crystal	space group	case	method	remark	result
CuNiF5	Cc	-	r²SCAN+U	-	net magnetization 0.00 μ_B/atom
BaPtIn2	Cmcm, orthorhombic	-	r2SCAN	-	net magnetization 0.00 μ_B/atom
CsSbSe2	C2/c, monoclinic	-	r²SCAN+rVV10	the crystal is unstable	energy change ΔE on giving off solid Se 0.54 eV/atom
(H2S2)(Br2)	P-1	-	r²SCAN+D4	-	volumetric mass density 3.01 g/cm3
ZnB2C8N8	P-3m1, trigonal	-	r²SCAN+rVV10	-	volumetric mass density 1.73 g/cm3; E_hull (compound itself excluded from the hull) 556 meV per atom; cohesive energy (E_coh) 5.80 eV/atom
ScIrB2	Pnma	temperature: 1600	PET-MAD, by classical dynamics at 300 K	-	coefficient of linear thermal expansion (CLTE) at 300 K from MD simulations using a universal machine-learning potential 9.0 ppm/K
Sr2Pt13Au4	R-3m	-	r2SCAN	-	atomic volume 18.4 Å³ per atom
IrTeBr	P63mc	compare: mixture	PBEsol	-	volume V from the PBE functional revised for solids (PBEsol) 25.41 Å³ per atom; formation energy calculated with the PBEsol functional -0.200 eV/atom
TlLu(SeO3)2	P-3m1, trigonal	-	HSE06	-	calculated lowest direct bandgap 5.02 eV
ReO2I2	P4/mmm	-	r²SCAN+rVV10	-	net magnetization 0.00 μ_B/atom
Ra3BaGe2	P21/m	-	r²SCAN+rVV10	-	formation energy per atom -0.53 eV/atom
K2OsI6	I4/mmm	-	r²SCAN+rVV10	-	volumetric mass density 5.07 g/cm3; cohesive energy (E_coh) 2.82 eV/atom